compound & space group & system & observed & method & result \\
\hline
cubic K2GeF6 & - & (111) face, 14.2-Å-thick slab & - & LDA & E_vac − E_VBM 8.24 eV \\
PtCu6 & R-3m & Au substituting for Pt, 1 in 4 & - & r²SCAN+SOC & N(E) within ~0.4 eV of EF 0.297 states/eV per atom \\
TeAsCl & P6_3mc & - & - & HISS & conduction-band effective mass 0.22 m_e \\
SrMgAg2Zn & C2 & - & - & PBEsol & volume per atom 22.3 Å³ per atom \\
TiSnS3Se & Pm & - & - & HSE06+D3 & lattice parameter along the a axis 6.078 Å; lattice parameter b 3.562 Å; c lattice constant 12.43 Å; mass per unit volume 4.216 g cm⁻³; average nearest-neighbor distance 2.465 Å; interaxial angle β in the conventional cell 90.14 degrees \\
SnPb5SeTe2S3 & Pm & - & - & PET-OMat-S (machine-learned potential) & volume per atom 31.5 Å³ per atom \\
MgSc4ZnO8 & R3m & - & - & DD-PBE0 & theoretical widest DOS gap near the Fermi level EF 6.518 eV; theoretical HOMO-LUMO energy gap ΔEHL 6.518 eV \\
LaPdAuAg & R3m & (11-20) face, 11.5-Å-thick slab & - & HSE06 & theoretical band gap 0.00 eV \\
InS & Pnnm & Fe-on-S substitution, 1 of 16 replaced & undoped InS (orthorhombic, Pnnm): band gap 2.07 eV (4.2 K) & HSE06 & theoretical widest DOS gap near the Fermi level EF 1.111 eV; theoretical HOMO-LUMO energy gap ΔEHL 1.111 eV; total magnetization of the cell 2 μ_B; largest atomic spin magnetic moment 3.017 μ_B \\
TiTaNb2C3 & R3m & (11-20) face, 6.2-Å-thick slab & - & PBEsol & workfunction 3.63 eV \\
Ti3MoRh2 & P4/mmm & (110) surface, 4.4 Å film & - & HSE12s & workfunction 4.27 eV \\
Ag3Al & R-3m & - & - & EAM (force field) & volume per atom 16.8 Å³ per atom \\
2H-NbTe2 & - & neutral Te self-interstitial, in the tellurium-rich limit, using a cell of 24 atoms & - & rVV10 & E_form 2.13 eV \\
Mg2ZnO3 & P2/m & - & - & optPBE-vdW & volume per atom 9.8 Å³ per atom \\
Sr4Sb2N & - & (100) film, about 10 Å thick (on the ordered crystal's own axes), with As for the outermost Sb & - & r2SCAN & N(E) within ~0.2 eV of EF 1.042 states/eV per atom \\
Pb6SSe2Te3 & P3m1 & In-on-Pb substitution (site 1 of 6), 1 of 18 replaced & - & r²SCAN+rVV10 & substitutional energy 0.66 eV \\